Computed values

Ti4IrCo [P4/mmm] by r2SCAN meta-GGA → net magnetic moment μ 0.09 μB/atom
epsilon-nickel nitride, S substituting for N, 25% S-doped by BEEF-vdW → DOS near E_F (about ±0.4 eV) 0.638 states/eV per atom
L12 trinickel aluminide by EAM (force field) → speed of sound (longitudinal, polycrystalline) 4.976 km s⁻¹, speed of sound (shear waves, polycrystal) 2.501 km s⁻¹, Debye characteristic temperature from elastic data 363.6 K [lab value: Debye temperature 467 K (Cu3Au type, calorimetric, from fit at 10 to 15 K)]
AlN4Sc3 [Pmmm], In substituting for Sc (site 2 of 2), 1 of 12 replaced by r2SCAN meta-GGA → theoretical widest gap in the density of states around E_F 1.032 eV, theoretical HOMO-LUMO energy gap ΔE_HL 1.032 eV
stannite Cu2CdSnSe4 [I-42m], Fe substituting for Sn, 1 in 4 by r2SCAN+rVV10 → substitution energy E_sub 0.54 eV
Zn2HfSiO6 [R3] by r2SCAN meta-GGA → V/N 9.9 Å3/atom
CsAlCl4 (cesium tetrachloroaluminate) [Pnma] by HSE06 hybrid DFT → theoretical bandgap energy 6.82 eV
AlPd2ScSr [I-4m2], neutral native Sr interstitial, 25-atom supercell, referenced to the pure elements by SevenNet-0 (machine-learned potential) → E_f 2.93 eV
SeSi2TeZr2 [P4mm], Ge substituting for Si, 1 of 8 replaced by r2SCAN meta-GGA → DOS near E_F (about ±0.4 eV) 0.171 states/eV per atom
Sc4GeS3, (100) film, about 8 Å thick, with Ce for the outermost Sc by DFT (PBEsol) → work function Φ 3.19 eV
La5Ru2 [P-1], Au substituting for Ru, 1 in 8 by MACE-MPA-0 (machine-learned potential) → substitution energy E_sub -0.79 eV
CF2Sc2 MXene by HSE06 hybrid DFT → compression modulus 47 GPa
Pb3Se4Zn [Pm-3m] by MACE-MPA-0 (machine-learned potential) → V/N 27.7 Å3/atom
AlCuTi2 [Pmmm], neutral Ti antisite on the Cu site, 32-atom supercell, referenced to the pure elements by AM05 (remark: doubtful: it includes the strain energy of another functional's geometry) → E_f 0.42 eV
Mo3S9SeW2, neutral S vacancy defect (site 6 of 9) in a sheet, 30 atoms/cell by HSE06 hybrid DFT → theoretical widest gap in the density of states around E_F 1.575 eV, theoretical HOMO-LUMO energy gap ΔE_HL 1.575 eV
Fe2Ni3Pt5 (1 0 1) surface [P4/mmm], thickness t = 10.6 Å by HSE06 hybrid DFT → DOS near E_F (about ±0.2 eV) 0.347 states/eV per atom, electron spin polarization in an energy window around E_F -29.40 %, largest local spin magnetic moment μ_spin 3.591 μ_B